{"formula": "amorphous HfO2 with 6.7 OH/nm²", "case": "reaction Hf(NMe2)4 → HfC8H24N4(H)* (in which the surface's O-H bond parts, with what it took from the surface in brackets; Hf(NMe2)4 = tetrakis(dimethylamido)hafnium) at a full inhibitor layer of (3-aminopropyl)triethoxysilane (bound by APTES + H* → SiC7H18NO2* + C2H6O; 1.7 per nm²), less one molecule per cell,, surface cell area 1.19 nm², p = 10 Pa", "xc": "transition-state theory on HSE06-D3(BJ)//r2SCAN+rVV10", "remark": "not checked against measurements; from a constrained structure, not a true saddle; one patch of a glass that a learned potential made; the reference layer relaxed to a lower form; with estimated vibrations", "log10 of the rate constant of the reaction from the adsorbed state in s⁻¹ (250 °C)": 9.1}
{"formula": "amorphous SiO2 with 4.1 OH/nm²", "case": "reaction Ru(tmm)(CO)3 → Ru(tmm)(CO)2* + CO (Ru(tmm)(CO)3 = tricarbonyl(trimethylenemethane)ruthenium) at a full inhibitor layer of phenylphosphonic acid (bound by PhPO3H2 + OH* → PC6H6O3* + H2O; 3.4 per nm²), less one molecule per cell,, surface cell area 1.45 nm², p = 10 Pa", "xc": "transition-state theory on rev-vdW-DF2//r2SCAN+rVV10", "remark": "not checked against measurements; a higher saddle may lie on the way; an upper limit; from a constrained structure, not a true saddle; one patch of a glass that a learned potential made; the constraint may raise the top; the slab has a lower form; with estimated vibrations", "log10 of the rate constant of the reaction from the adsorbed state in s⁻¹ (250 °C)": -21.5}